Simulation summary

K–Lu pair (neutral atoms, isolated), lowest-energy state found, zero impact parameter, as a function of c.m. collision energy by scalar-relativistic ωB97M-V (remark: not checked against measurements) → distance of closest approach at 1000 eV 0.596 Å, distance of closest approach at 3000 eV 0.4247 Å
In–Bi pair (neutral atoms, isolated), lowest-energy state found, zero impact parameter, as a function of c.m. collision energy by scalar-relativistic ωB97M-V (remark: not checked against measurements; lacks spin-orbit coupling, which matters here) → distance of closest approach at 1 eV 2.202 Å, distance of closest approach at 3 eV 2.054 Å, distance of closest approach at 10 eV 1.819 Å, distance of closest approach at 30 eV 1.569 Å, distance of closest approach at 100 eV 1.288 Å
Be–S pair (neutral atoms, isolated), lowest-energy state found, zero impact parameter, as a function of c.m. collision energy by scalar-relativistic r2SCAN (remark: not checked against measurements) → distance of closest approach at 1 eV 1.319 Å, distance of closest approach at 3 eV 1.262 Å, distance of closest approach at 10 eV 1.130 Å, distance of closest approach at 30 eV 0.922 Å, distance of closest approach at 100 eV 0.633 Å, distance of closest approach at 300 eV 0.4327 Å
Br–Y pair (neutral atoms, isolated), lowest-energy state found, zero impact parameter, as a function of c.m. collision energy by scalar-relativistic CCSD(T) (remark: not checked against measurements) → distance of closest approach at 3000 eV 0.446 Å
Mn–Hg pair (neutral atoms, isolated), lowest-energy state found, zero impact parameter, as a function of c.m. collision energy by scalar-relativistic LDA (remark: not checked against measurements) → distance of closest approach at 1000 eV 0.652 Å, distance of closest approach at 3000 eV 0.4719 Å
Cr–Bi pair (neutral atoms, isolated), lowest-energy state found, zero impact parameter, as a function of c.m. collision energy by scalar-relativistic CCSD(T) (remark: not checked against measurements; lacks spin-orbit coupling, which matters here; less sure, as one determinant describes the pair poorly) → distance of closest approach at 100 eV 1.174 Å
Sc–Os pair (neutral atoms, isolated), lowest-energy state found, zero impact parameter, as a function of c.m. collision energy by scalar-relativistic r2SCAN (remark: not checked against measurements) → distance of closest approach at 300 eV 0.841 Å, distance of closest approach at 1000 eV 0.624 Å, distance of closest approach at 3000 eV 0.4448 Å
B–Hg pair (neutral atoms, isolated), lowest-energy state found, zero impact parameter, as a function of c.m. collision energy by scalar-relativistic r2SCAN (remark: not checked against measurements) → distance of closest approach at 1000 eV 0.4311 Å, distance of closest approach at 3000 eV 0.2816 Å
Cu–Ge pair (neutral atoms, isolated), lowest-energy state found, zero impact parameter, as a function of c.m. collision energy by scalar-relativistic MP2 (remark: not checked against measurements) → distance of closest approach at 1000 eV 0.562 Å
an isolated pair of neutral H and Mg atoms, lowest electronic state found, head-on collision, by centre-of-mass energy by scalar-relativistic LDA (remark: not checked against measurements) → distance of closest approach at 1 eV 1.185 Å, distance of closest approach at 3 eV 1.067 Å, distance of closest approach at 10 eV 0.850 Å, distance of closest approach at 30 eV 0.587 Å, distance of closest approach at 100 eV 0.3433 Å, distance of closest approach at 300 eV 0.2044 Å
Zn–Bi pair (neutral atoms, isolated), lowest-energy state found, zero impact parameter, as a function of c.m. collision energy by scalar-relativistic ωB97M-V (remark: not checked against measurements) → distance of closest approach at 300 eV 0.925 Å, distance of closest approach at 1000 eV 0.683 Å, distance of closest approach at 3000 eV 0.502 Å
Na–Ga pair (neutral atoms, isolated), lowest-energy state found, zero impact parameter, as a function of c.m. collision energy by scalar-relativistic ωB97M-V (remark: not checked against measurements) → distance of closest approach at 1000 eV 0.4382 Å, distance of closest approach at 3000 eV 0.2887 Å
Ge–Au pair (neutral atoms, isolated), lowest-energy state found, zero impact parameter, as a function of c.m. collision energy by scalar-relativistic r2SCAN (remark: not checked against measurements) → distance of closest approach at 1000 eV 0.678 Å, distance of closest approach at 3000 eV 0.501 Å
Zr–Bi pair (neutral atoms, isolated), lowest-energy state found, zero impact parameter, as a function of c.m. collision energy by scalar-relativistic ωB97M-V (remark: not checked against measurements; lacks spin-orbit coupling, which matters here) → distance of closest approach at 1 eV 2.133 Å, distance of closest approach at 3 eV 2.038 Å, distance of closest approach at 10 eV 1.844 Å, distance of closest approach at 30 eV 1.590 Å, distance of closest approach at 100 eV 1.276 Å
an isolated pair of neutral S and Co atoms, lowest electronic state found, head-on collision, by centre-of-mass energy by scalar-relativistic LDA (remark: not checked against measurements) → distance of closest approach at 1 eV 1.444 Å, distance of closest approach at 3 eV 1.393 Å, distance of closest approach at 10 eV 1.274 Å, distance of closest approach at 30 eV 1.097 Å, distance of closest approach at 100 eV 0.871 Å, distance of closest approach at 300 eV 0.681 Å
Mo–Ta pair (neutral atoms, isolated), lowest-energy state found, zero impact parameter, as a function of c.m. collision energy by scalar-relativistic CCSD(T) (remark: not checked against measurements; lacks spin-orbit coupling, which matters here; less sure, as one determinant describes the pair poorly) → distance of closest approach at 1 eV 1.663 Å, distance of closest approach at 3 eV 1.616 Å, distance of closest approach at 10 eV 1.508 Å, distance of closest approach at 30 eV 1.356 Å
Mg–Kr pair (neutral atoms, isolated), lowest-energy state found, zero impact parameter, as a function of c.m. collision energy by scalar-relativistic r2SCAN (remark: not checked against measurements) → distance of closest approach at 1000 eV 0.4824 Å, distance of closest approach at 3000 eV 0.3153 Å
Na–Ba pair (neutral atoms, isolated), lowest-energy state found, zero impact parameter, as a function of c.m. collision energy by scalar-relativistic LDA (remark: not checked against measurements) → distance of closest approach at 1 eV 2.515 Å, distance of closest approach at 3 eV 2.115 Å, distance of closest approach at 10 eV 1.716 Å, distance of closest approach at 30 eV 1.372 Å, distance of closest approach at 100 eV 1.015 Å, distance of closest approach at 300 eV 0.766 Å
Be–Tl pair (neutral atoms, isolated), lowest-energy state found, zero impact parameter, as a function of c.m. collision energy by scalar-relativistic r2SCAN (remark: not checked against measurements; lacks spin-orbit coupling, which matters here) → distance of closest approach at 1 eV 1.868 Å, distance of closest approach at 3 eV 1.669 Å, distance of closest approach at 10 eV 1.391 Å, distance of closest approach at 30 eV 1.119 Å, distance of closest approach at 100 eV 0.842 Å, distance of closest approach at 300 eV 0.615 Å
Au–Bi pair (neutral atoms, isolated), lowest-energy state found, zero impact parameter, as a function of c.m. collision energy by scalar-relativistic LDA (remark: not checked against measurements) → distance of closest approach at 300 eV 1.067 Å, distance of closest approach at 1000 eV 0.811 Å, distance of closest approach at 3000 eV 0.607 Å
an isolated pair of neutral Pd and Bi atoms, lowest electronic state found, head-on collision, by centre-of-mass energy by scalar-relativistic LDA (remark: not checked against measurements; lacks spin-orbit coupling, which matters here) → distance of closest approach at 1 eV 1.944 Å, distance of closest approach at 3 eV 1.872 Å, distance of closest approach at 10 eV 1.722 Å, distance of closest approach at 30 eV 1.525 Å, distance of closest approach at 100 eV 1.266 Å
Cr–Ta pair (neutral atoms, isolated), lowest-energy state found, zero impact parameter, as a function of c.m. collision energy by scalar-relativistic MP2 (remark: not checked against measurements; lacks spin-orbit coupling, which matters here) → distance of closest approach at 100 eV 1.022 Å
Cr–Lu pair (neutral atoms, isolated), lowest-energy state found, zero impact parameter, as a function of c.m. collision energy by scalar-relativistic LDA (remark: not checked against measurements) → distance of closest approach at 1000 eV 0.619 Å, distance of closest approach at 3000 eV 0.4471 Å
B–Mg pair (neutral atoms, isolated), lowest-energy state found, zero impact parameter, as a function of c.m. collision energy by scalar-relativistic ωB97M-V (remark: not checked against measurements) → distance of closest approach at 1 eV 1.828 Å, distance of closest approach at 3 eV 1.580 Å, distance of closest approach at 10 eV 1.266 Å, distance of closest approach at 30 eV 0.921 Å, distance of closest approach at 100 eV 0.626 Å, distance of closest approach at 300 eV 0.4297 Å
an isolated pair of neutral Al and Tc atoms, lowest electronic state found, head-on collision, by centre-of-mass energy by scalar-relativistic CCSD(T) (remark: not checked against measurements) → distance of closest approach at 1 eV 1.822 Å, distance of closest approach at 3 eV 1.705 Å, distance of closest approach at 30 eV 1.267 Å, distance of closest approach at 100 eV 0.997 Å, distance of closest approach at 300 eV 0.747 Å, distance of closest approach at 1000 eV 0.513 Å
Y–Zr pair (neutral atoms, isolated), lowest-energy state found, zero impact parameter, as a function of c.m. collision energy by scalar-relativistic Hartree-Fock (remark: not checked against measurements) → distance of closest approach at 1000 eV 0.649 Å, distance of closest approach at 3000 eV 0.4647 Å
Ir–Tl pair (neutral atoms, isolated), lowest-energy state found, zero impact parameter, as a function of c.m. collision energy by scalar-relativistic ωB97M-V (remark: not checked against measurements) → distance of closest approach at 300 eV 1.041 Å, distance of closest approach at 1000 eV 0.792 Å, distance of closest approach at 3000 eV 0.596 Å
Ir–Hg pair (neutral atoms, isolated), lowest-energy state found, zero impact parameter, as a function of c.m. collision energy by scalar-relativistic Hartree-Fock (remark: not checked against measurements; lacks spin-orbit coupling, which matters here) → distance of closest approach at 1 eV 2.370 Å, distance of closest approach at 3 eV 2.146 Å, distance of closest approach at 10 eV 1.877 Å, distance of closest approach at 30 eV 1.601 Å, distance of closest approach at 100 eV 1.293 Å
an isolated pair of neutral Rb and In atoms, lowest electronic state found, head-on collision, by centre-of-mass energy by scalar-relativistic CCSD(T) (remark: not checked against measurements) → distance of closest approach at 1000 eV 0.683 Å, distance of closest approach at 3000 eV 0.480 Å
an isolated pair of neutral V and Xe atoms, lowest electronic state found, head-on collision, by centre-of-mass energy by scalar-relativistic LDA (remark: not checked against measurements) → distance of closest approach at 1 eV 2.176 Å, distance of closest approach at 3 eV 1.988 Å, distance of closest approach at 10 eV 1.725 Å, distance of closest approach at 30 eV 1.450 Å, distance of closest approach at 100 eV 1.139 Å, distance of closest approach at 300 eV 0.871 Å
K–I pair (neutral atoms, isolated), lowest-energy state found, zero impact parameter, as a function of c.m. collision energy by scalar-relativistic MP2 (remark: not checked against measurements) → distance of closest approach at 1 eV 2.152 Å, distance of closest approach at 3 eV 2.048 Å, distance of closest approach at 10 eV 1.820 Å, distance of closest approach at 30 eV 1.510 Å, distance of closest approach at 100 eV 1.172 Å, distance of closest approach at 300 eV 0.871 Å
Na–La pair (neutral atoms, isolated), lowest-energy state found, zero impact parameter, as a function of c.m. collision energy by scalar-relativistic MP2 (remark: not checked against measurements) → distance of closest approach at 10 eV 1.712 Å, distance of closest approach at 30 eV 1.381 Å, distance of closest approach at 100 eV 1.016 Å, distance of closest approach at 300 eV 0.764 Å, distance of closest approach at 1000 eV 0.525 Å, distance of closest approach at 3000 eV 0.3523 Å